Computed values

* trigonal ordered PbGe3.5Si1.5 (P3m1, no. 156): PET-OMat-S (machine-learned potential) (remark: without LO-TO splitting) maximum zone-center phonon frequency (no LO-TO splitting) 416 cm⁻¹
* WTlOBr4 (C2/m), -0.8% biaxial strain in the (100) plane: r2SCAN+rVV10 (remark: without LO-TO splitting) maximum zone-center phonon frequency (no LO-TO splitting) 517 cm⁻¹
* orthorhombic Sr2CuO3 (Immm, no. 71), uniaxially strained by -1% along [001]: HSE06 (remark: without LO-TO splitting) maximum zone-center phonon frequency (no LO-TO splitting) 506 cm⁻¹
* ilmenite-type ZnSnO3, uniaxially strained by +1.2% along [0001]: WC (remark: without LO-TO splitting) maximum zone-center phonon frequency (no LO-TO splitting) 600 cm⁻¹
* tetragonal TiVNb6 (P4/mmm, no. 123): PET-MAD-S 1.6 (machine-learned potential) (remark: without LO-TO splitting) maximum zone-center phonon frequency (no LO-TO splitting) 219 cm⁻¹
* LaRhSi (P4/nmm): SevenNet-0 (machine-learned potential) (remark: without LO-TO splitting) maximum zone-center phonon frequency (no LO-TO splitting) 299 cm⁻¹
* cubic Ca2PtPd (Fm-3m, no. 225): r2SCAN (remark: without LO-TO splitting) maximum zone-center phonon frequency (no LO-TO splitting) 224 cm⁻¹
* hexagonal MgTiAu2Si2 (P-6m2, no. 187): PBEsol (remark: without LO-TO splitting) maximum zone-center phonon frequency (no LO-TO splitting) 329 cm⁻¹
* tetragonal La3InO (P4/mmm, no. 123): PBEsol (remark: without LO-TO splitting) maximum zone-center phonon frequency (no LO-TO splitting) 333 cm⁻¹
* rhombohedral ordered W0.5Mo0.5O3 (R3m, no. 160): AM05 (remark: without LO-TO splitting) maximum zone-center phonon frequency (no LO-TO splitting) 1039 cm⁻¹
* cubic TiCu2Al (Fm-3m, no. 225), -1.6% (001) biaxial strain: PBEsol (remark: without LO-TO splitting) maximum zone-center phonon frequency (no LO-TO splitting) 306 cm⁻¹
* BaPt4Ga (F-43m): HSE06 (remark: without LO-TO splitting) maximum zone-center phonon frequency (no LO-TO splitting) 207 cm⁻¹